the dissociation of adsorbed CH3C(C)CH3 into adsorbed CH3C(C)CH2 and H on the Al/Co-terminated CoAl(110) surface was studied in harmonic transition-state theory on r2SCAN+rVV10//rev-vdW-DF2 (remark: the same calculation in rev-vdW-DF2 missed its lab check on barriers; the slab's lower magnetic state isn't used), where its log10 of the forward rate coefficient in s⁻¹ at 200 °C equals 2.1, its log10 of the forward rate coefficient in s⁻¹ at 300 °C equals 3.9, its log10 of the forward rate coefficient in s⁻¹ at 400 °C equals 5.2 and its log10(k_rev/s⁻¹) at 300 °C, per site at unit coverages equals 1.6.